Computed values

* second transition state in the aqueous cleavage of the Si-O bond of Si(OH)2-O in the ring Si(OH)2O(Si(OH)2O) (a cluster model of strained SiO2) by water, 3 further explicit waters, in pure water, associative path; at this point: H transfer: ωB97M-V/SMD//B3LYP-D4 Si-O Wiberg bond order (bond to the leaving group) 0.49, intrinsic atomic orbital charge on the central Si 1.88 e, intrinsic atomic orbital charge on the leaving O -1.08 e